Calculated properties

antiferroelectric PZO, K atom occupying a Zr lattice site (K$_{Zr}$) | r2SCAN | number of unpaired spins in charge state +3 0.0 | number of unpaired spins in charge state +1 0.0 | number of unpaired spins in charge state -3 0.0
zinc-blende CdS (F-43m), Bi on Cd's site | r2SCAN | number of unpaired spins in charge state +1 0.0 | number of unpaired spins in charge state 0 1
B-tantala (No. 15), Pd atom occupying a Ta lattice site (Pd$_{Ta}$) | r2SCAN (remark: the spin is unsure) | number of unpaired spins in charge state -5 0.0
MgZn$_7$Se$_8$ (No. 216), Co atom occupying a Zn lattice site (Co$_{Zn}$), ordered-alloy cell, site 4b, Se coordination number 4, mean interatomic distance to these Se atoms 2.47 Å | r2SCAN | number of unpaired spins in charge state 0 3 | number of unpaired spins in charge state -1 2 | local magnetic moment on the Co atom in charge state 0, within its PAW sphere 2.44 μB | local magnetic moment on the Co atom in charge state -1, within its PAW sphere 1.88 μB
zircon-type ZrSiO$_4$, C interstitial (C$_{i}$) | r2SCAN (remark: the spin is unsure; a lower state may be missing) | number of unpaired spins in charge state +4 0.0 | number of unpaired spins in charge state +2 0.0 | number of unpaired spins in charge state 0 0.0 | number of unpaired spins in charge state -1 1 | number of unpaired spins in charge state -2 0.0 | local magnetic moment on the C atom in charge state -1, within its PAW sphere 0.28 μB
Zn$_4$SeS$_3$ (No. 215), As interstitial (As$_{i}$), atomically ordered alloy | r2SCAN (remark: the spin is unsure; a lower state may be missing; the guest may have taken a host atom's site) | number of unpaired spins in charge state +3 0.0
Al$_4$Sb$_3$As (No. 215), Au atom occupying an Al lattice site (Au$_{Al}$), atomically ordered alloy | r2SCAN+rVV10 (remark: the spin is unsure) | number of unpaired spins in charge state +1 1 | number of unpaired spins in charge state -1 1 | number of unpaired spins in charge state -2 0.0 | local magnetic moment on the Au atom in charge state +1, within its PAW sphere 0.10 μB | local magnetic moment on the Au atom in charge state -1, within its PAW sphere 0.13 μB
Al$_8$SbAs$_7$ (No. 216), Au atom occupying an Al lattice site (Au$_{Al}$), site 16e of an ordered alloy, neighbours 3×As and 1×Sb, ⟨d⟩ = 2.49 Å | r2SCAN (remark: the spin is unsure) | number of unpaired spins in charge state 0 2 | number of unpaired spins in charge state -1 1 | number of unpaired spins in charge state -2 0.0 | local magnetic moment on the Au atom in charge state 0, within its PAW sphere 0.25 μB | local magnetic moment on the Au atom in charge state -1, within its PAW sphere 0.14 μB
zinc-blende GeSi, Ce atom occupying a Si lattice site (Ce$_{Si}$) | r2SCAN (remark: the spin is unsure) | number of unpaired spins in charge state 0 2 | local magnetic moment on the Ce atom in charge state 0, within its PAW sphere 1.05 μB
zinc-blende boron nitride, Pt interstitial (Pt$_{i}$) | r2SCAN (remark: the spin is unsure; a lower state may be missing; the guest may have taken a host atom's site) | number of unpaired spins in charge state +1 1 | number of unpaired spins in charge state 0 0.0 | number of unpaired spins in charge state -1 1 | local magnetic moment on the Pt atom in charge state +1, within its PAW sphere 0.17 μB | local magnetic moment on the Pt atom in charge state -1, within its PAW sphere 0.47 μB
InAlP$_2$ (No. 115), W atom occupying an In lattice site (W$_{In}$) | r2SCAN (remark: the spin is unsure) | number of unpaired spins in charge state +2 1 | number of unpaired spins in charge state +1 2 | local magnetic moment on the W atom in charge state +2, within its PAW sphere 0.86 μB | local magnetic moment on the W atom in charge state +1, within its PAW sphere 1.50 μB
GaAl$_3$P$_4$ (No. 215), Zn atom occupying an Al lattice site (Zn$_{Al}$), atomically ordered alloy | r2SCAN | number of unpaired spins in charge state 0 1 | number of unpaired spins in charge state -1 0.0
alpha-Al2O3 (R-3c), C on O's site | r2SCAN (remark: the spin is unsure) | number of unpaired spins in charge state +6 0.0 | number of unpaired spins in charge state +5 1
Mg3CdTe4 (P-43m), La on Mg's site, an ordered alloy | r2SCAN+rVV10 | number of unpaired spins in charge state +1 0.0 | number of unpaired spins in charge state 0 1
Si2CN4 (Aea2), Y on Si's site | r2SCAN | number of unpaired spins in charge state +3 0.0 | number of unpaired spins in charge state 0 1 | number of unpaired spins in charge state -1 0.0